{"formula": "rs-MgO (16-f.u. supercell, 4 Mg replaced with Ba)", "case": "one SQS realization, zero-stress geometry, s.g. P1, a ≤ b ≤ c in pseudocubic notation", "xc": "PBEsol", "remark": "the same calculation in r2SCAN+rVV10 missed its lab check; the rock-salt cell is probably only metastable; the rock-salt cell is partly reconstructed", "wavenumber of the soft transverse optical phonon polarised along b [cm⁻¹]": 188, "soft-mode frequency (E ∥ c) [cm⁻¹]": 80, "soft-mode dielectric strength normalised to the sum over all polar phonons (E ∥ a)": 0.13, "soft-mode fraction of the ionic dielectric constant along b": 0.12}
{"formula": "SrHfO3 in its perovskite form", "case": "P-1 phase, (110) film, biaxial strain of 0%, a ≤ b in pseudocubic notation", "xc": "LDA", "remark": "the same calculation in r2SCAN+rVV10 missed its lab check; r2SCAN+rVV10 missed a lab check of how strain shifts anatase's soft mode", "wavenumber of the soft transverse optical phonon polarised along b [cm⁻¹]": 141, "soft-mode frequency (E ∥ c) [cm⁻¹]": 141, "soft-mode fraction of the ionic dielectric constant along b": 0.12, "soft-mode share of the c-axis lattice permittivity": 0.13}